DFT results

* hexagonal LiCaBi (P6$_3$mc): r2SCAN meta-GGA electron band mass 0.16 m_0
* In3GaP2Sb2 (Cm), at 3 GPa: r2SCAN meta-GGA cell length a 14.16 Å, unit cell dimension b 4.240 Å, lattice parameter c 7.390 Å, ρ$_{calc}$ 5.474 g/cm^3, average nearest-neighbor distance ⟨d$_{NN}$⟩ 2.522 Å, shortest In nearest-neighbour distance 2.495 Å
* MgTaIr2 (P4/mmm): LAK formation energy from the elements -0.69 eV/atom
* CaPdNiP2 (I-4m2), +3.6% uniaxial strain along [001]: HSE06 hybrid DFT (remark: without LO-TO splitting) highest-frequency Γ mode without LO–TO splitting 384 cm⁻¹